First-principles data

- polar orthorhombic (Pca21) Hf0.5Zr0.5O2 with Si on 6.25% of the cation sites, (111) film at -2% biaxial strain, one quasi-random Hf15Zr15Si2O64 cell, uniform polarization reversal through the tetragonal structure: r²SCAN (remark: the same calculation in r2SCAN+rVV10 missed its lab check; the tetragonal structure is distorted; real films switch at far lower fields) E$_c$ (intrinsic, max. path slope, forward) 16.7 MV/cm, intrinsic coercive field for backward switching, from the steepest slope of the energy path 10.9 MV/cm
- charge-compensated Y/Ga co-doped polar orthorhombic ZrO$_2$ (Pca2_1) with Y on 3.12% and Ga on 3.12% of cation sites and vacancies on 1.56% of O sites, cell relaxed to zero stress, single Zr$_{30}$YGaO$_{63}$ SQS, all units switched together through Pbcm, oxygen penetrating the cation planes: r2SCAN+rVV10 (remark: this method missed its lab check; real films switch at far lower fields) E$_c$ (intrinsic, max. path slope, forward) 13.4 MV/cm, intrinsic coercive field for backward switching, from the steepest slope of the energy path 12.7 MV/cm
- wurtzite GaN alloyed with Sc at 50% of the cation sites, +2% biaxially strained (0001) film, disorder represented by a single Ga$_{24}$Sc$_{24}$N$_{48}$ SQS, concerted polarization flip through the flat-layered hexagonal structure: r2SCAN+rVV10 (remark: this method missed its lab check; real films switch at far lower fields) E$_c$ (intrinsic, max. path slope, forward) 10.4 MV/cm, intrinsic coercive field for backward switching, from the steepest slope of the energy path 10.2 MV/cm
- wurtzite Al$_{0.67}$Sc$_{0.33}$N in which Be replaces 4.17% of the cations and O replaces 4.17% of the anions, zero external stress, single Al$_{30}$Sc$_{16}$Be$_2$N$_{46}$O$_2$ SQS cell, concerted ferroelectric switching via layered hexagonal geometry: LDA (remark: the same calculation in r2SCAN+rVV10 missed its lab check; real films switch at far lower fields) E$_c$ (intrinsic, max. path slope, forward) 7.8 MV/cm, intrinsic coercive field for backward switching, from the steepest slope of the energy path 8.6 MV/cm
- charge-compensated Gd/Ce co-doped polar orthorhombic ZrO$_2$ (Pca2_1) with Gd on 6.25% and Ce on 3.12% of cation sites and vacancies on 1.56% of O sites, stress-free, single Zr$_{29}$Gd$_2$CeO$_{63}$ special quasirandom structure, collective polarization reversal through the nonpolar tetragonal intermediate: LDA (remark: the same calculation in r2SCAN+rVV10 missed its lab check; real films switch at far lower fields) E$_c$ (intrinsic, max. path slope, forward) 8.1 MV/cm, intrinsic coercive field for backward switching, from the steepest slope of the energy path 7.8 MV/cm
- polar Pca2₁ phase of Hf$_{0.5}$Zr$_{0.5}$O$_2$ with 3.12 cat.% Al and 3.12 cat.% Ta, cell relaxed to zero stress, single Hf$_{15}$Zr$_{15}$AlTaO$_{64}$ SQS, all units switched together through Pbcm, oxygen penetrating the cation planes: r²SCAN (remark: the same calculation in r2SCAN+rVV10 missed its lab check; real films switch at far lower fields) E$_c$ (intrinsic, max. path slope, forward) 15.0 MV/cm, intrinsic coercive field for backward switching, from the steepest slope of the energy path 15.0 MV/cm
- polar orthorhombic (Pca21) HfO$_2$ with Si on 6.25% of the cation sites, (001)-oriented film at -2% epitaxial strain, biaxial, one Hf$_{30}$Si$_2$O$_{64}$ special quasirandom structure, uniform switching through the t-phase: r²SCAN (remark: the same calculation in r2SCAN+rVV10 missed its lab check; the tetragonal structure is distorted; real films switch at far lower fields) E$_c$ (intrinsic, max. path slope, forward) 17.3 MV/cm, intrinsic coercive field for backward switching, from the steepest slope of the energy path 13.8 MV/cm
- beryllium- and silicon-codoped wurtzite AlN, with 12.5% and 12.5% of cation sites occupied, respectively, zero external stress, single Al$_{36}$Be$_6$Si$_6$N$_{48}$ SQS cell, concerted ferroelectric switching via layered hexagonal geometry: r2SCAN+rVV10 (remark: this method missed its lab check; real films switch at far lower fields) E$_c$ (intrinsic, max. path slope, forward) 33.8 MV/cm, intrinsic coercive field for backward switching, from the steepest slope of the energy path 33.2 MV/cm
- Ga-doped polar orthorhombic Hf$_{0.5}$Zr$_{0.5}$O$_2$ (Pca2₁) with Ga on 18.8% of cation sites and charge-compensating vacancies on 4.69% of O sites, cell relaxed to zero stress, single Hf$_{13}$Zr$_{13}$Ga$_6$O$_{61}$ SQS, all units switched together through Pbcm, oxygen penetrating the cation planes: r2SCAN+rVV10 (remark: this method missed its lab check; real films switch at far lower fields) E$_c$ (intrinsic, max. path slope, forward) 15.9 MV/cm, intrinsic coercive field for backward switching, from the steepest slope of the energy path 17.7 MV/cm
- Al-doped polar orthorhombic HfO$_2$ (Pca2₁) with Al on 6.25% of cation sites and charge-compensating vacancies on 1.56% of O sites, (111)-oriented film at 0% epitaxial strain, biaxial, one Hf$_{30}$Al$_2$O$_{63}$ special quasirandom structure, uniform switching through the t-phase: r²SCAN (remark: the same calculation in r2SCAN+rVV10 missed its lab check; the tetragonal structure is distorted; real films switch at far lower fields) E$_c$ (intrinsic, max. path slope, forward) 10.9 MV/cm, intrinsic coercive field for backward switching, from the steepest slope of the energy path 6.1 MV/cm
- Sc-doped polar orthorhombic Hf$_{0.5}$Zr$_{0.5}$O$_2$ (Pca2₁) with Sc on 6.25% of cation sites and charge-compensating vacancies on 1.56% of O sites, (111)-oriented film at +3% epitaxial strain, biaxial, one Hf$_{15}$Zr$_{15}$Sc$_2$O$_{63}$ special quasirandom structure, uniform switching through the t-phase: r2SCAN+rVV10 (remark: this method missed its lab check; real films switch at far lower fields) E$_c$ (intrinsic, max. path slope, forward) 4.4 MV/cm, intrinsic coercive field for backward switching, from the steepest slope of the energy path 4.6 MV/cm
- polar orthorhombic (Pca21) Hf0.5Zr0.5O2 with Ce on 6.25% of the cation sites, (111) film at -1% biaxial strain, one quasi-random Hf15Zr15Ce2O64 cell, uniform polarization reversal with oxygen crossing the cation planes, through Pbcm: r2SCAN+rVV10 (remark: this method missed its lab check; real films switch at far lower fields) E$_c$ (intrinsic, max. path slope, forward) 15.2 MV/cm, intrinsic coercive field for backward switching, from the steepest slope of the energy path 15.1 MV/cm